Simulation summary

When Ba5Hf4O13 (space group I4/mmm) (+2% uniaxial strain along [001], other dimensions held) is calculated with DFT-PBEsol, the harmonic average of the effective mass of holes over crystal directions is 1.572 m_e, the total energy per atom referenced to zero strain is 4.391 meV/atom and the uniaxial stress (tension positive) is 4.873 GPa.
We ran DFT-PBEsol on orthorhombic RbKMg₂BiSb (space group Amm2, no. 38) (remark: doubtful) and found that its harmonic average of the effective mass of holes over crystal directions is 0.450 m_e.
When monoclinic Li₂SnGeS₄ (space group Cm, no. 8) (-0.5% biaxial strain in the (100) plane) is calculated with DFT-r2SCAN (remark: doubtful), the harmonic average of the effective mass of holes over crystal directions is 0.659 m_e.
We ran DFT-r2SCAN on tetragonal Ca₃Ga₂O₆ (space group I4/mmm, no. 139) and found that its harmonic average of the effective mass of holes over crystal directions is 1.076 m_e.
We ran SCAN on monoclinic Al₂TeSe₄ (space group C2/m, no. 12) and found that its harmonic average of the effective mass of holes over crystal directions is 0.735 m_e.
When orthorhombic CS₂ (space group Cmce, no. 64) (at 3 GPa) is calculated with DFT-r2SCAN, the harmonic average of the effective mass of holes over crystal directions is 0.769 m_e.
When CdBH5 (space group C2/c) (-0.5% biaxial strain in the (001) plane) is calculated with DFT-r2SCAN, the harmonic average of the effective mass of holes over crystal directions is 0.924 m_e.
When cubic MgBe₃Se₄ (space group P4̄3m, no. 215) (+3% biaxial strain in the (001) plane) is calculated with TASK, the harmonic average of the effective mass of holes over crystal directions is 0.531 m_e.
When triclinic C₁₆H₁₀ZnN₄O₂ (space group P1̄, no. 2) is calculated with r2SCAN+D3(BJ), the harmonic average of the effective mass of holes over crystal directions is 2.394 m_e.
When In3Ga4AlN8 (space group Pm) is calculated with mBJ, the harmonic average of the effective mass of holes over crystal directions is 0.621 m_e and the median energy of optical excitations is 8.102 eV.
When MgHg3S4 (space group R3m) is calculated with TASK, the harmonic average of the effective mass of holes over crystal directions is 0.287 m_e.
When tetragonal BaCu₂O₂ (space group I4₁/amd, no. 141) (+2% uniaxial strain along [100]) is calculated with DFT-r2SCAN, the harmonic average of the effective mass of holes over crystal directions is 0.956 m_e, the total energy per atom referenced to zero strain is 1.336 meV/atom and the uniaxial stress (tension positive) is 1.425 GPa.
We ran MS-B86bl on monoclinic BaTa₂Se₂S₄ (space group Cm, no. 8) (at 0.5 GPa) and found that its harmonic average of the effective mass of holes over crystal directions is 0.514 m_e.
We ran TASK on orthorhombic AuS₂Cl (space group C222₁, no. 20) (+1% uniaxial strain along [100], other dimensions held) and found that its harmonic average of the effective mass of holes over crystal directions is 1.486 m_e.
When orthorhombic SNF₃ (space group Pnma, no. 62) is calculated with rev-vdW-DF2, the harmonic average of the effective mass of holes over crystal directions is 3.171 m_e.
When α-V₂O₅ (+3% shear strain between [001] and [010]) is calculated with DFT-PBEsol, the harmonic average of the effective mass of holes over crystal directions is 2.913 m_e, the total energy per atom referenced to zero strain is 1.181 meV/atom and the shear stress is 0.996 GPa.
When triclinic Li₂ZnBr₂I₂ (space group P1, no. 1) (+1% uniaxial strain along [010]) is calculated with DFT-r2SCAN, the harmonic average of the effective mass of holes over crystal directions is 1.212 m_e, the total energy per atom referenced to zero strain is 0.102 meV/atom and the uniaxial stress (tension positive) is 0.105 GPa.
We ran r2SCAN+D3(BJ) on C18H10Cl2O2Se2 (space group P-1) (at 1 GPa) (remark: doubtful) and found that its harmonic average of the effective mass of holes over crystal directions is 4.903 m_e.
When triclinic Mg₄Sn₃GeAs₈ (space group P1, no. 1) (+2% uniaxial strain along [001]) is calculated with DFT (LDA), the harmonic average of the effective mass of holes over crystal directions is 0.137 m_e.
We ran DFT-PBEsol on thortveitite-type Mg2As2O7 (space group C2/m) and found that its harmonic average of the effective mass of holes over crystal directions is 1.325 m_e and its median energy of optical excitations is 9.761 eV.
We ran r2SCAN+D3(BJ) on trigonal InSbSSe₂ (space group P3m1, no. 156) (-0.5% uniaxial strain along [11-20]) and found that its harmonic average of the effective mass of holes over crystal directions is 0.522 m_e, its median energy of optical excitations is 3.448 eV, its total energy per atom referenced to zero strain is 0.114 meV/atom and its uniaxial stress (tension positive) is -0.269 GPa.
We ran rSCAN on tetragonal RbCuGe₂ (space group P4₂/mmc, no. 131) (remark: doubtful) and found that its harmonic average of the effective mass of holes over crystal directions is 0.424 m_e.
We ran TPSS on Ti4PdPtNi2Si4 (space group Pm) and found that its harmonic average of the effective mass of holes over crystal directions is 1.216 m_e.
We ran DFT (LDA) on orthorhombic CClN (space group Imm2, no. 44) and found that its harmonic average of the effective mass of holes over crystal directions is 1.335 m_e.